compound & symmetry & functional & remark & result \\
\hline
tetragonal C$_2$Mg$_2$MnNi$_4$Rh & I4/mmm & DFT-PBEsol & not the ground state & DOS(E$_F$) 0.586 states/eV per atom; spin polarization near the Fermi level 8.95 % \\
FeCoPtNi & Pmmm & DFT (LDA) & doubtful: it includes the strain energy of another functional's geometry & ΔH$_f$ -0.10 eV/atom \\